HSEsol gives W$_{2}$N in P6$_{3}$/mmc a calculated VBM–CBM gap of 0.00 eV.

DFT (r2SCAN) gives Sc2S in P-3m1 (+3.6% uniaxial strain along [1-100], other dimensions held) an average distance from each atom to its closest neighbor of 2.571 Å, a distance from sulfur to the closest atom in its first coordination shell of 2.571 Å and a maximum first-shell S–neighbour separation r$_{max}$ of 2.609 Å.

hybrid DFT (HSE06) gives Ca$_{2}$Pd$_{2}$Cu in Immm a density of electronic states g(E) within roughly 0.2 eV on either side of the Fermi level of 0.267 states/eV per atom.

DFT (r2SCAN) gives CoPtSi$_{4}$ in P4/mmm (external pressure of 3 GPa) a dilatation ΔV/V of -1.583 %.

DFT-LDA predicts that BaSrAuAs in F$\bar{4}$3m has a m$_{h}$* (harmonic average over directions) of 0.215 m_e.

EV93 predicts that InB$_{4}$PSb$_{2}$As$_{2}$ in P1 (remark: doubtful) has a m$_{e}$* of 0.36 m_e.

r2SCAN+D3(BJ) predicts that BaGa2Sb in P4mm has a mean atomic volume of 29.3 Å3/atom.

DFT (r2SCAN) gives Cu$_{3}$C in P6$_{3}$22 (remark: without LO-TO splitting) a top zone-centre optical mode of 619 cm⁻¹.

SevenNet-0 (machine-learned potential) gives Mg$_{9}$InSn$_{2}$ in P4/mmm (remark: without LO-TO splitting) a top zone-centre optical mode of 205 cm⁻¹.

GAM predicts that ordered Sn$_{0.5}$Ge$_{0.5}$ in R$\bar{3}$m has a calculated VBM–CBM gap of 0.00 eV.

r2SCAN+SOC predicts that InGaB3P5 in Cm has a m$_{e}$* of 0.38 m_e.

WC predicts that Zr$_{4}$InC$_{2}$Se in P$\bar{6}$m2 has a density of electronic states g(E) within roughly 0.2 eV on either side of the Fermi level of 0.219 states/eV per atom.

DFT (r2SCAN) gives Ta$_{4}$Nb$_{3}$ in R$\bar{3}$m a unit-cell parameter a of 4.676 Å, a lattice constant c of 19.99 Å, a theoretical density of 13.19 g/cm^3 and an average distance from each atom to its closest neighbor of 2.837 Å.

HSE12s predicts that Cu$_{2}$SnTe$_{3}$ in Imm2 (under biaxial strain of +1.6% in the (001) plane, other dimensions fixed) has an E$_{strained}$ − E$_{unstrained}$ of 4.554 meV atom⁻¹ and a mean biaxial stress (tension positive) of 1.507 GPa.

PBEsol+DMFT predicts that MnFe3Ni2Ge2 in Fmmm has a maximum long-time d-shell magnetic moment in the paramagnetic phase of 3.085 μB and a largest instantaneous d-shell moment m$_{inst}$ of 3.343 μB.

WC predicts that V$_{2}$Co$_{3}$Ni in Cmmm (external pressure of 10 GPa) has a mean atomic volume of 10.5 Å3/atom.